Calculated properties

Task: estimate the r²SCAN+rVV10 result for a short-circuited Ru(0001)/Hf$_{0.5}$Zr$_{0.5}$O$_2$(111)/Ru(0001) capacitor with a polar Pca2_1 film (6 cation planes thick, ordered alloy, hcp Ru strained to fit the film, abrupt single-domain model, polarization counted from cubic fluorite, with Nb in place of all the outermost cations and 1/2 O added for each outermost cation at its top interface, polarized toward the top interface) (remark: the same calculation in HSE06 missed its lab check; the film became distorted at an interface).
Answer: Φ$_n$ (P pointing away from the interface) 1.93 eV, conduction-band offset from the electrode Fermi level (P toward the interface) 1.79 eV, Φ$_p$ (P pointing away from the interface) 2.72 eV and hole Schottky barrier height with polarization pointing toward the interface 2.86 eV

Task: estimate the ωB97M-V//PBE0-D3(BJ) result for the gas-phase reaction Se(NiPr2)2 → Se(NiPr2) + NiPr2 (remark: not checked against measurements).
Answer: DH_298 (bond dissociation enthalpy) 156.8 kJ/mol, reaction Gibbs energy, Δ$_r$G, at T = 298 K and p = 1 bar 94 kJ/mol, reaction Gibbs energy, Δ$_r$G, at T = 500 K and p = 1 bar 50 kJ/mol and reaction Gibbs energy, Δ$_r$G, at T = 700 K and p = 1 bar 7 kJ/mol

Task: estimate the rev-vdW-DF2 result for Hf(HCl)NCl$_2$ adsorbed on HfN(100) exposing both Hf and N atoms.
Answer: shortest Hf–N bond length between adsorbate and surface 2.12 Å, minimum Hf(ads)-Hf(surf) bond distance 2.98 Å, shortest Cl–Hf bond length between adsorbate and surface 2.68 Å, shortest N–Hf bond length between adsorbate and surface 2.01 Å, maximum Hf–Cl bond distance in the adsorbate 3.14 Å and length of the Cl–H bond in the adsorbed state 1.36 Å

Q: What does DFT-r2SCAN give for an In atom (bonded to 4 O and 1 H; to 5 O without the defect; 2.12 Å from the defect) at an O vacancy holding one H (charge +1; as H on metal; the missing O was bonded to 1 In, 1 Ga and 2 Zn; nearest metals Ga at 1.8 Å, Zn at 1.9 Å, In at 2.4 Å, Zn at 2.6 Å and Ga at 3.6 Å) in amorphous InGaZnO_x (In/Ga/Zn molar ratio 1/3/2) (remark: such values missed their lab check, which had only other elements; a learned potential made the glass)?
A: The C_Q(¹¹⁵In) is -219 MHz and the quadrupole asymmetry parameter η is 0.27.

Q: What does LAK on r²SCAN geometries give for Ge-substituted InP (F-43m, P-site dopant fraction 6.25%, dopant concentration 1.2×10²¹ cm⁻³) (ordered doping with neutral centers, lattice parameters constrained to undoped r2SCAN+rVV10 values, excluding spin-orbit coupling) (remark: the same calculation in HSE06 missed its lab check)?
A: The computed ΔE$_g$ on doping (host-like band edges) is -0.173 eV.

Q: What does r²SCAN+rVV10 give for a free-standing (111) film of 5 cation layers cut from polar orthorhombic (Pca21) Hf0.5Zr0.5O2 (polar axis c, Hf and Zr in alternate planes, with 6 H2O taken up on each face per 45 Å² cell) (remark: not checked against measurements)?
A: The (d_1,2 − d$_{bulk}$)/d$_{bulk}$ for cation planes numbered from the +P face is 0.8 %, the (d_2,3 − d$_{bulk}$)/d$_{bulk}$ for cation planes numbered from the +P face is 0.6 %, the (d_3,4 − d$_{bulk}$)/d$_{bulk}$ for cation planes numbered from the +P face is 0.5 % and the (d_4,5 − d$_{bulk}$)/d$_{bulk}$ for cation planes numbered from the +P face is 0.3 %.

Task: estimate the DFT-HSE06 result for Li and Si co-doped wurtzite GaN (12.5% and 25% of cation sites, respectively) (stress-free, Ga$_{30}$Si$_{12}$Li$_6$N$_{48}$ SQS supercell, one configuration) (remark: the same calculation in r2SCAN+rVV10 missed its lab check).
Answer: optical dielectric constant normal to the c-axis 4.75 and optical dielectric constant along the c-axis 4.90

Task: estimate the r²SCAN-D4//ωB97X-D3(BJ) result for the gas-phase dissociative ionization e⁻ + NbI → Nb⁺ + I + 2 e⁻ (remark: not checked against measurements; includes a large, rough spin-orbit shift; an atom's spin-orbit lowering may be too small).
Answer: thermodynamic threshold energy at 0 K 10.24 eV

Q: What does DFT-r2SCAN give for Y substituting for In at the I2 intrinsic stacking fault on (0001) in indium nitride (InN) (P6$_3$mc, hexagonal) (in the q = 0 charge state) (remark: not checked against measurements)?
A: The ΔE$_{seg}$ (site adjacent to the fault plane, nearest position, negative = segregation favored) is 0.066 eV, the E$_{seg}$ at the most stable site near the fault, negative for binding is 0.007 eV and the change in fault energy per 1% of sites, estimated for a dilute random solid solution is 2.7 mJ/m².

Task: estimate the HSE06 on r²SCAN+rVV10 geometries result for RP Sr$_3$Ti$_2$O$_7$ ((001) film at -3% biaxial strain, space group Ccce) (remark: not checked against measurements).
Answer: computed VBM–CBM gap 3.85 eV

Task: estimate the r²SCAN-D4//ωB97X-D3(BJ) result for the gas-phase dissociative electron attachment e⁻ + CH2CHO → HCO⁻ + CH2 (parent molecule: vinoxy radical) (remark: not checked against measurements).
Answer: thermodynamic threshold energy at 0 K 3.92 eV

Q: What does DFT-r2SCAN give for a Mg–H defect pair ($\mathrm{Mg_{Zn}}$–$\mathrm{H_{i}}$) in zinc oxide (ZnO) (charge +1, Cs symmetry, atom: the defect's Mg, with 4 O as neighbours)?
A: The ω$_E$ (stiffest axis, all other atoms clamped) is 414 cm-1, the Einstein wavenumber along the intermediate principal axis (all other atoms fixed) is 401 cm-1 and the lowest vibrational wavenumber from the single-atom partial Hessian (all other atoms frozen) is 364 cm-1.

Task: estimate the PBEsol (partly with r²SCAN force constants) + T-matrix and Boltzmann transport result for an erbium dopant on an indium site in ZB indium arsenide (neutral, 1e20 defects/cm³) (remark: the same calculation in r2SCAN missed its lab check; the host's gap nearly or wholly closes in this functional).
Answer: phonon thermal conductivity k$_{ph}$ at 300 K for a Casimir length of 20 nm 2.58 W/(m·K), phonon thermal conductivity k$_{ph}$ at 300 K for a Casimir length of 100 nm 4.64 W/(m·K) and phonon thermal conductivity k$_{ph}$ at 300 K for a Casimir length of 1000 nm 7.61 W/(m·K)

Task: estimate the DFT-r2SCAN result for the Al self-interstitial ($\mathrm{Al_{i}}$) in intermetallic Al$_3$Li (Pm-3m, cubic) (with one Li atom displaced off-site).
Answer: Ω$_{rel}$ (supercell size: 216 sites) 16.6 Å³, shortest defect–Li distance 2.83 Å and QTAIM charge of the Al defect atom 0.14 e

Q: What does PBE0-D3(BJ)/SMD//B3LYP-D4 with 12 explicit outer waters give for the aqueous equilibrium [Fe(H2O)6]³⁺ + C3H3NS ⇌ [Fe(C3H3NS)(H2O)5]³⁺ + H2O (ligand, in any protonation state: thiazole) (remark: the same calculation in ωB97M-V/SMD missed its lab check; the method's mean absolute error on like measurements is 2.2 log units)?
A: The log10 of the complex formation constant at 25 °C is 2.1.

Task: estimate the CCSD(T)//ωB97X-D3(BJ) result for the gas-phase dissociative electron attachment e⁻ + Hdmap → CH2NMe2 + CH3CHOH⁻ (parent molecule: 1-dimethylamino-2-propanol) (remark: not checked against measurements).
Answer: thermodynamic threshold energy at 0 K 3.69 eV

Q: What does r²SCAN+rVV10 give for a free-standing HfO$_2$ slab (parent phase: monoclinic P21/c, orientation: (-101), cation layers: 6) (uncovered surfaces) (remark: not checked against measurements)?
A: The interlayer separation Δz between cation planes 1 and 2 (plane 1 at the surface, two-face average) is 1.714 Å, the interlayer separation Δz between cation planes 2 and 3 (plane 1 at the surface, two-face average) is 1.813 Å and the interlayer separation Δz between cation planes 3 and 4 (plane 1 at the surface, two-face average) is 2.035 Å.

Q: What does DD-PBE0 give for one N atom replacing one O atom in amorphous In-Ga-Zn oxide (In:Ga:Zn atomic ratio 1:4:1) (at an O site with original bond lengths of 1.85, 1.90 and 2.13 Å (Ga–O) and 2.20 Å (Zn–O)) (remark: a learned potential made the glass; not checked against measurements, and a related check on crystals missed; one site in one model)?
A: The reaction energy for filling the oxygen vacancy with ½N$_2$ (charge state 0 → -1, Fermi level at the CBM, negative if favorable) is -0.73 eV and the reaction energy for filling the oxygen vacancy with ½N$_2$ (charge state +2 → -1, Fermi level at the CBM, negative if favorable) is -1.85 eV.

Task: estimate the transition-state theory on ωB97M-V//r²SCAN+rVV10 result for the reaction [C5H7O2]* + HfCp(NMe2)3 → NMe2* + [C5H7O2]Hf(C5H5)(NMe2)2 (HfCp(NMe2)3 = (cyclopentadienyl)tris(dimethylamido)hafnium) at a full inhibitor layer of acetylacetone (enol) (bound by Hacac + NH2* → C5H7O2* + NH3; 3.4 per nm²), less one molecule per cell, on a-Si$_3$N$_4$ with an areal density of 4.3 per nm² for NH$_2$ and 4.3 per nm² for NH (at a gas pressure of 10 Pa, in a 1.16 nm² simulation cell) (remark: not checked against measurements; from a constrained structure, not a true saddle; its edge-sharing tetrahedra may be unusually reactive; one patch of a glass that a learned potential made; the final products' energy is unknown; the slab has a lower form; with estimated vibrations).
Answer: common logarithm of the net per-site reaction rate in s⁻¹ at 150 °C, competition from other reactions ignored -44.3, common logarithm of the net per-site reaction rate in s⁻¹ at 250 °C, competition from other reactions ignored -36.7 and common logarithm of the net per-site reaction rate in s⁻¹ at 350 °C, competition from other reactions ignored -31.5

Q: What does rev-vdW-DF2 give for the reaction SiCl* + H* → HCl* + Si* on W(110) (remark: this method missed its lab check; only an estimate, as no saddle converged)?
A: The activation energy relative to the separately adsorbed reactants is 2.30 eV.

Q: What does DFT-r2SCAN give for a Zn atom (bonded to 4 O; 3.23 Å from the defect) at interstitial H (charge +1; as a hydroxyl; nearest metals Zn at 2.5 Å, Zn at 2.5 Å, In at 2.6 Å, Zn at 2.7 Å and Ga at 3.1 Å) in InGaZnO$_4$ in the amorphous phase (remark: not checked against measurements; a learned potential made the glass; includes a lasting rearrangement of the glass; without the cell's charged background, about 0.2 eV higher per unit of positive charge; with the core hole its sign may differ)?
A: The initial-state ΔBE(Zn 1s) vs. the Zn mean in the defect-free film is -0.08 eV and the Zn 1s binding energy shift in the initial-state approximation, relative to the same atom without the defect is -0.09 eV.

Q: What does rev-vdW-DF2 give for solid Cu2(iPr-guan)2 (molecular crystal, space group C2221, 2 formula units per primitive cell)?
A: The mean bond length ⟨d(Cu–N)⟩ is 1.873 Å, the mean bridged Cu-Cu distance is 2.423 Å, the shortest non-bonded C...H distance between molecules is 2.57 Å, the shortest intermolecular H···H distance is 2.08 Å, the shortest intermolecular C···C distance is 3.50 Å and the shortest non-bonded Cu...C distance between molecules is 4.03 Å.

Q: What does transition-state theory on optB88-vdW//r²SCAN+rVV10 give for the reaction O-H* + MoCl5 → O-MoCl4* + HCl at a full inhibitor layer of 1-octanethiol (bound by OctSH + OH* → C8H17S* + H2O; 4.5 per nm²), less one molecule per cell, on amorphous Al$_2$O$_3$ with 7.2 OH/nm² (at a gas pressure of 10 Pa, in a 1.11 nm² simulation cell) (remark: not checked against measurements; no saddle was found; one patch of a glass that a learned potential made; the products lie above the transition state; the slab has a lower form; with estimated vibrations)?
A: The common logarithm of the net per-site reaction rate in s⁻¹ at 250 °C, competition from other reactions ignored is -7.8, the common logarithm of the net per-site reaction rate in s⁻¹ at 400 °C, competition from other reactions ignored is -5.7 and the common logarithm of the net per-site reaction rate in s⁻¹ at 550 °C, competition from other reactions ignored is -4.4.

Task: estimate the DFT-r2SCAN result for TaN (P-6m2) (WC-type structure, under a constant hydrostatic pressure of 4 GPa, in tension along [0001], other stresses relaxed, stress and strain counted from the hydrostatic state) (remark: past the first instability in r2SCAN).
Answer: ε$_{trans}$ (⊥ load, ⊥ [2-1-10]) at ε$_{axial}$ = +32.5% -2.2 %, ε$_{trans}$ (⊥ load, ⊥ [2-1-10]) at ε$_{axial}$ = +35% -2.2 % and ε$_{trans}$ (⊥ load, ⊥ [2-1-10]) at ε$_{axial}$ = +37.5% -2.4 %